DFT results

With RPBE, we obtain for the (0001) facet of Ba2 Cu2 Ga1 (space group R-3m) a RPBE ΔE_ads(*H) of -0.48 eV. Calculations on the (11-20) facet of B1 Pt3 (space group P6/mmm) with RPBE yield a RPBE ΔE_ads(*H) of -0.27 eV. Calculations on the (001) facet of N5 Nb4 (space group I4/m) with RPBE yield a RPBE ΔE_ads(*H) of 0.02 eV. Calculations on the (110) facet of Co2 Fe1 (space group P4/mmm) with RPBE yield a RPBE ΔE_ads(*H) of -0.46 eV. With RPBE, we obtain for Hf2 Zn3 (space group Cmcm) a RPBE ΔE_ads(*H) of -0.79 eV. Calculations on the (10-11) facet of Cs2 Mo9 Te10 (space group R-3) with RPBE yield a RPBE ΔE_ads(*H) of 0.33 eV. Calculations on face-centered cubic Pr with RPBE yield a RPBE ΔE_ads(*H) of -0.71 eV, a RPBE ΔE_ads(*O) of -2.49 eV and a RPBE adsorption energy of H relative to that of O of 1.78 eV. Calculations on the (210) surface of ErPt (space group Pnma) with RPBE yield a RPBE ΔE_ads(*H) of -0.33 eV, a RPBE ΔE_ads(*S) of -1.81 eV and a RPBE adsorption energy of H relative to that of S of 1.48 eV. Calculations on the (11-21) surface of NbMnSi (space group P-62m) with RPBE yield a RPBE ΔE_ads(*H) of -0.78 eV. Calculations on N1 O1 Zr6 (space group R32) with RPBE yield a RPBE ΔE_ads(*H) of -1.041 eV. With RPBE, we obtain for the (112) facet of B1 Mo1 (space group I4_1/amd) a RPBE ΔE_ads(*H) of -0.17 eV, a CH3 adsorption energy (RPBE) of 0.70 eV and a ΔE(*H) − ΔE(*CH3) (GGA-RPBE) of -0.87 eV. Calculations on the (0001) surface of Pt3In2 (space group P63/mmc) with RPBE yield a RPBE ΔE_ads(*H) of -0.40 eV, a CH3 adsorption energy (RPBE) of 1.29 eV and a ΔE(*H) − ΔE(*CH3) (GGA-RPBE) of -1.68 eV. With RPBE, we obtain for the (111) facet of Ca1 Cu6 O8 (space group Fm-3m) a RPBE ΔE_ads(*H) of -1.61 eV, a RPBE ΔE_ads(*S) of -1.82 eV and a RPBE adsorption energy of H relative to that of S of 0.22 eV. With RPBE, we obtain for the (100) facet of A15 V3Pd a RPBE ΔE_ads(*H) of -0.78 eV. With RPBE, we obtain for the (0001) facet of C2 Ta3 W1 (space group P-3m1) (slab: large) a RPBE ΔE_ads(*H) of -1.057 eV. With RPBE, we obtain for the (001) facet of Ge1 Pt2 (space group I4/mmm) (slab: large) a RPBE ΔE_ads(*H) of -0.31 eV, a RPBE ΔE_ads(*S) of -0.773 eV and a RPBE adsorption energy of H relative to that of S of 0.47 eV. Calculations on the (100) facet of Ge1 Ni1 Sb1 (space group P2_1/c) with RPBE yield a RPBE ΔE_ads(*H) of 0.09 eV, an OH adsorption energy (RPBE) of 0.38 eV and a ΔE(*H) − ΔE(*OH) (GGA-RPBE) of -0.28 eV. With RPBE, we obtain for the (102) surface of MgZn3Te4 (space group I-42m) a RPBE ΔE_ads(*H) of 1.54 eV. Calculations on the (001) surface of ScNi3Si2 (space group Pmmn) (slab: large) with RPBE yield a RPBE ΔE_ads(*H) of -0.312 eV. With RPBE, we obtain for the (100) surface of Y3GaO (space group Pnma) (slab: large) a RPBE ΔE_ads(*H) of -1.06 eV. With RPBE, we obtain for the (100) facet of Ge2 Hf5 Sb2 (space group Cmce) a RPBE ΔE_ads(*H) of -0.696 eV. Calculations on the (10-110) facet of C1 N4 Ti5 (space group R-3m) with RPBE yield a RPBE ΔE_ads(*H) of 0.207 eV. With RPBE, we obtain for MgCu2 Laves phase a RPBE ΔE_ads(*H) of -0.308 eV, a CO adsorption energy (RPBE) of -0.86 eV and a ΔE(*H) − ΔE(*CO) (GGA-RPBE) of 0.55 eV. With RPBE, we obtain for the (001) facet of epsilon-Ag3Sn (space group Pmmn) a RPBE ΔE_ads(*H) of 0.348 eV, a CO adsorption energy (RPBE) of -0.01 eV and a ΔE(*H) − ΔE(*CO) (GGA-RPBE) of 0.36 eV. With RPBE, we obtain for the (001) facet of C4 Hf5 O1 (space group I4/m) (slab: large) a RPBE ΔE_ads(*H) of 0.14 eV. With RPBE, we obtain for the (110) facet of pyrochlore Tl2Ru2O7 a RPBE ΔE_ads(*H) of -1.45 eV, a CH3 adsorption energy (RPBE) of 0.12 eV and a ΔE(*H) − ΔE(*CH3) (GGA-RPBE) of -1.58 eV. Calculations on the (0001) surface of WRu5 (space group P-62m) with RPBE yield a RPBE ΔE_ads(*H) of -0.57 eV, a CO adsorption energy (RPBE) of -1.797 eV and a ΔE(*H) − ΔE(*CO) (GGA-RPBE) of 1.23 eV. Calculations on the (111) surface of Cu3As (space group Pm-3m) with RPBE yield a RPBE ΔE_ads(*H) of -0.26 eV, a RPBE ΔE_ads(*O) of 1.07 eV and a RPBE adsorption energy of H relative to that of O of -1.32 eV. With RPBE, we obtain for the (100) facet of Li1 Pt3 Sc4 (space group I4/mmm) a RPBE ΔE_ads(*H) of -1.12 eV, a RPBE ΔE_ads(*S) of -3.75 eV and a RPBE adsorption energy of H relative to that of S of 2.62 eV. Calculations on the (010) surface of Mn3FeGe2 (space group Ibam) with RPBE yield a RPBE ΔE_ads(*H) of 0.22 eV, a RPBE ΔE_ads(*S) of -0.92 eV and a RPBE adsorption energy of H relative to that of S of 1.14 eV. Calculations on the (110) facet of Ga3 Ir1 Sr1 (space group Cmcm) with RPBE yield a RPBE ΔE_ads(*H) of -0.138 eV, a CO adsorption energy (RPBE) of -0.91 eV and a ΔE(*H) − ΔE(*CO) (GGA-RPBE) of 0.77 eV. With RPBE, we obtain for the (100) facet of Hg3 Mg1 Te4 (space group P-43m) (remark: relaxed again to a volume 10% larger than its try's) a RPBE ΔE_ads(*H) of 1.15 eV.